Calculated properties

Q: What does r2SCAN + T-matrix and Boltzmann transport give for the Co_i defect in C (space group #227) (charge -1, no free-carrier scattering, 1e20 defects/cm³) (remark: this method missed its lab check on dopants that give free carriers)?
A: The lattice thermal conductivity at 300 K (with only the defect's force-constant change, as if it had no mass) is 500 W/(m K).

Q: What does r2SCAN + T-matrix and Boltzmann transport give for Y on Zn's site in wurtzite ZnO (space group P63mc) (charge +1, no free-carrier scattering, 1e20 defects/cm³, averaged over directions) (remark: this method missed its lab check on dopants that give free carriers; the defect's scattering is probably a little low)?
A: The lattice thermal conductivity at 300 K (free paths limited by boundaries to 20 nm) is 9.56 W/(m K), the lattice thermal conductivity at 300 K (free paths limited by boundaries to 100 nm) is 16.8 W/(m K) and the lattice thermal conductivity at 300 K (free paths limited by boundaries to 1000 nm) is 24.2 W/(m K).

Task: estimate the r2SCAN + T-matrix and Boltzmann transport result for the N_C defect in 4H-SiC (4H polytype, hexagonal (h) C site, charge +1, no free-carrier scattering, 1e20 defects/cm³, averaged over directions) (remark: this method missed its lab check on dopants that give free carriers; the defect's scattering is probably a little low).
Answer: lattice thermal conductivity at 300 K (with only the defect's force-constant change) 413 W/(m K)

Task: estimate the r2SCAN + T-matrix and Boltzmann transport result for the Mg_In defect in bixbyite In2O3 (C2-symmetric In site, charge -1, no free-carrier scattering) (remark: this method missed its lab check on dopants that give free carriers; the defect's scattering is probably a little low).
Answer: lattice thermal conductivity at 300 K (1e17 defects/cm³) 13.4 W/(m K), lattice thermal conductivity at 300 K (1e18 defects/cm³) 13.4 W/(m K), lattice thermal conductivity at 300 K (1e19 defects/cm³) 13.4 W/(m K), lattice thermal conductivity at 300 K (1e20 defects/cm³) 12.7 W/(m K) and lattice thermal conductivity at 300 K (1e21 defects/cm³) 9.76 W/(m K)

Q: What does PBEsol (partly with r2SCAN force constants) + T-matrix and Boltzmann transport give for the W_Si defect in Si (neutral, 2 unpaired electrons) (remark: the same calculation in r2SCAN missed its lab check; leaves out scattering by the defect's spin or reorientation; rough, as it's largely extrapolated to long waves; from a small supercell, whose images affect the defect strongly)?
A: The lattice thermal conductivity at 300 K (1e21 defects/cm³) is 14.0 W/(m K).

Q: What does HSE06 (partly with r2SCAN force constants) + T-matrix and Boltzmann transport give for the Ti_Zn defect in ZnInGaO4 (space group #160) (ordered model, charge +2, no free-carrier scattering, 1e20 defects/cm³, averaged over directions) (remark: the same calculation in r2SCAN missed its lab check on dopants that give free carriers; the real, disordered material conducts heat much less well)?
A: The lattice thermal conductivity at 300 K (with only the defect's mass change) is 25.1 W/(m K).

Q: What does r2SCAN + T-matrix and Boltzmann transport give for the C_Al defect in AlN (charge +1, no free-carrier scattering, 1e20 defects/cm³) (remark: this method missed its lab check on dopants that give free carriers; the defect's scattering is probably a little low)?
A: The lattice thermal conductivity at 300 K (perpendicular to c) is 252 W/(m K) and the lattice thermal conductivity at 300 K (along c) is 230 W/(m K).

Task: estimate the PBEsol (partly with r2SCAN force constants) + T-matrix and Boltzmann transport result for Al on Ga's site in α-Ga2O3 (space group R-3c) (neutral, 1e20 defects/cm³, averaged over directions) (remark: the same calculation in r2SCAN missed its lab check).
Answer: lattice thermal conductivity at 300 K (with only the defect's mass change) 14.9 W/(m K) and lattice thermal conductivity at 300 K (with only the defect's force-constant change) 15.2 W/(m K)

Q: What does PBEsol (partly with r2SCAN force constants) + T-matrix and Boltzmann transport give for the As_B defect in cubic BN (charge +2, no free-carrier scattering, 1e20 defects/cm³) (remark: the same calculation in r2SCAN missed its lab check on dopants that give free carriers; from a small supercell, whose images affect the defect strongly)?
A: The lattice thermal conductivity at 300 K (with only the defect's mass change) is 362 W/(m K).

Task: estimate the PBEsol (partly with r2SCAN force constants) + T-matrix and Boltzmann transport result for the N_O defect in MgO (neutral, 1 unpaired electron, 1e20 defects/cm³) (remark: the same calculation in r2SCAN missed its lab check; leaves out scattering by the defect's spin or reorientation; the change in the bonds probably reaches beyond the atoms calculated; sensitive to a small gap between the defect's levels).
Answer: lattice thermal conductivity at 300 K (free paths limited by boundaries to 20 nm) 18.1 W/(m K), lattice thermal conductivity at 300 K (free paths limited by boundaries to 100 nm) 28.6 W/(m K) and lattice thermal conductivity at 300 K (free paths limited by boundaries to 1000 nm) 37.7 W/(m K)

Task: estimate the PBEsol (partly with r2SCAN force constants) + T-matrix and Boltzmann transport result for the Si_Sn defect in tetragonal rutile SnO2 (neutral, averaged over directions) (remark: the same calculation in r2SCAN missed its lab check).
Answer: lattice thermal conductivity at 300 K (1e17 defects/cm³) 38.4 W/(m K), lattice thermal conductivity at 300 K (1e18 defects/cm³) 38.3 W/(m K), lattice thermal conductivity at 300 K (1e19 defects/cm³) 37.4 W/(m K), lattice thermal conductivity at 300 K (1e20 defects/cm³) 31.4 W/(m K) and lattice thermal conductivity at 300 K (1e21 defects/cm³) 16.9 W/(m K)

Task: estimate the HSE06 (partly with r2SCAN force constants) + T-matrix and Boltzmann transport result for the O_i defect in GaN (neutral, averaged over directions) (remark: the same calculation in r2SCAN missed its lab check).
Answer: lattice thermal conductivity at 300 K (1e17 defects/cm³) 238 W/(m K), lattice thermal conductivity at 300 K (1e18 defects/cm³) 229 W/(m K), lattice thermal conductivity at 300 K (1e19 defects/cm³) 186 W/(m K), lattice thermal conductivity at 300 K (1e20 defects/cm³) 93.5 W/(m K) and lattice thermal conductivity at 300 K (1e21 defects/cm³) 28.9 W/(m K)